DFT results

Zn₄RhSc (#216), uniaxially strained by +1.2% along [001] | PBEsol | calculated lowest direct bandgap: 0.583 eV
α-O (C2/m), at 1.5 GPa | Hartree-Fock | calculated band gap: 15.66 eV
GaIn₃SeS₃ (#6), -3% biaxial (001) strain at constant perpendicular cell length | PBEsol (remark: doubtful: it relaxed to a cell whose proportions differ from the given one's by over 8%) | energy relative to the unstrained structure: 10.73 meV/atom | average of the two in-plane principal stresses (tension taken as positive): -2.745 GPa
Cd₃MgSTe₃ (#156) | PBEsol | electron effective mass: 0.10 mₑ
HfMo₃S₇Te (#156) | LDA | mean atomic volume: 18.4 Å3/atom
BiRbSTe (#160) | GW (G₀W₀@r2SCAN) | calculated band gap: 2.18 eV
Sc₃AlO₆ (#146) | r2SCAN | mean atomic volume: 10.8 Å3/atom
CsLiMnTe2 (I-4m2), -0.8% biaxial strain in the (001) plane | GW (G₀W₀@r2SCAN) (remark: not the ground state) | calculated band gap: 3.00 eV